{"formula": "ScSn3 (0001)", "sg": "P63/mmc, #194", "case": "11.3 Å thin film", "xc": "vdW-DF-cx", "electronic density of states near the Fermi level (within about 0.2 eV) [states/eV per atom]": 0.722}
{"formula": "Y3ScAl2N6", "sg": "C2, #5", "xc": "PET-OMat-S (machine-learned potential)", "formation energy from the elements [eV/atom]": -1.42}
{"formula": "MgZnO2", "sg": "P3m1", "case": "(11-20) surface, 8.2 Å film", "xc": "BLYP", "electron affinity (EA) [eV]": 3.45}
{"formula": "zinc metastannate (001)", "sg": "C2/m, #12", "case": "11.8 Å thin film", "xc": "GGA-PBEsol", "surface energy γ [J/m^2]": 0.69}
{"formula": "Ga2AlAs2Sb (100)", "sg": "Pmn21, #31", "case": "8.2 Å thin film", "xc": "HSE06@PBE", "computed band gap E_g [eV]": 1.48}
{"formula": "Hf3Ge2 (100)", "sg": "P4/mbm, #127", "case": "7.1 Å thin film", "xc": "MS2", "remark": "doubtful: it includes the strain energy of another functional's geometry", "surface energy γ [J/m^2]": 2.43}
{"formula": "Pt2Al3", "sg": "P-3m1", "case": "(10-10) surface, 3.6 Å film", "xc": "GGA-PBEsol", "electronic density of states near the Fermi level (within about 0.2 eV) [states/eV per atom]": 0.537}
{"formula": "LiBGeO4 (100)", "sg": "I-4, #82", "case": "9.0 Å thin film", "xc": "r²SCAN", "ionisation energy [eV]": 7.48}
{"formula": "Ta2TiGe2Si4", "sg": "C222", "case": "(001) surface, 20.1 Å film", "xc": "GGA-PBE", "average nearest-neighbor distance ⟨d_NN⟩ [angstrom]": 2.595, "separation of the film's two opposite outermost atomic planes [angstrom]": 18.05, "shortest interatomic distance d_min [angstrom]": 2.573}
{"formula": "gallium selenide", "case": "atomically thin sheet", "xc": "LDA", "ionisation energy [eV]": 5.89}
{"formula": "Cu2InGaO4 (11-20)", "sg": "P-3m1, #164", "case": "6.3 Å thin film", "xc": "GGA-PBEsol", "ionisation energy [eV]": 4.91}
{"formula": "ScInAlN3", "sg": "P3m1", "case": "(11-20) surface, 4.7 Å film", "xc": "PW91", "remark": "doubtful: it includes the strain energy of another functional's geometry", "surface energy γ [J/m^2]": 2.29}
{"formula": "TiMoTe2Se2", "case": "atomically thin sheet", "xc": "LDA", "remark": "doubtful: it includes the strain energy of another functional's geometry", "mixing energy relative to isostructural TiMoSe4 and TiMoTe4 sheets [meV per atom]": -12.35}
{"formula": "InAlPAs", "sg": "R3m", "xc": "HSE06@PBE", "computed band gap E_g [eV]": 1.97}
{"formula": "germanium phosphide", "case": "P-site Si (site 1 of 3) in a sheet, 1 in every 18 substituted", "xc": "HSE06+D3(BJ)", "total spin moment m_s of the cell [μB]": 1, "largest local spin magnetic moment μ_spin [μB]": 0.236}
{"formula": "D019 yttrium trialuminide", "sg": "P63/mmc, #194", "case": "neutral vacant Y site, Y-rich limit, 24-atom supercell", "xc": "LAK", "remark": "doubtful: it includes the strain energy of another functional's geometry", "ΔE_f [eV]": 3.36}